* Co3Ni3In2 (space group #160): DFT (PBEsol) net magnetization 0.60 Bohr magnetons per atom
* YUO4 (space group P4/mmm), +1.6% biaxial strain in the (001) plane: DFT (PBEsol) net magnetization 0.17 Bohr magnetons per atom
* NbCoNiAl (space group #216), -1.5% (001) biaxial strain: DFT (PBEsol) net magnetization 0.19 Bohr magnetons per atom
* Ba2RuFeO6 (space group #225): DFT-LDA net magnetization 0.52 Bohr magnetons per atom
* Sr2CrTaO6 (space group #87): PBEsol+U (remark: not the ground state) net magnetization 0.30 Bohr magnetons per atom
* TiVO4 (space group I-4m2), +0.75% biaxial strain in the (001) plane: DFT (PBEsol) net magnetization 0.16 Bohr magnetons per atom
* zircon gadolinium orthovanadate: MVS net magnetization 1.17 Bohr magnetons per atom
* Ti3MoRu3Co (space group #99), +3% biaxial strain in (100), no Poisson relaxation: r2SCAN meta-GGA net magnetization 0.27 Bohr magnetons per atom
* ordered MnClBr0.5I0.5 (space group #160), +0.5% [0001] uniaxial strain: HSE06 hybrid DFT net magnetization 1.67 Bohr magnetons per atom
* KNp2Te6 (space group Immm): r2SCAN+SOC (remark: doubtful: the k-mesh, or the interpolation on it, may be too coarse) net magnetization 0.68 Bohr magnetons per atom
* Cr2NbVO8 (space group P2/m): AM05 net magnetization 0.50 Bohr magnetons per atom
* Pd6FeAl2 (space group Fmmm): DFT (PBEsol) net magnetization 0.41 Bohr magnetons per atom
* Rb2AgRuF6 (space group #225): BLYP net magnetization 0.10 Bohr magnetons per atom
* VSe2 (vanadium(IV) selenide) (space group #164), AFM, alternating (0001) planes: HSE06+D3(BJ) (remark: doubtful) net magnetization 0.00 Bohr magnetons per atom
* AlB2-type plutonium diboride, +1% [0001] uniaxial strain: HSE06 hybrid DFT (remark: not the ground state) net magnetization 1.55 Bohr magnetons per atom
* Cr7S8 (space group #12): r2SCAN meta-GGA (remark: not the ground state) net magnetization 1.40 Bohr magnetons per atom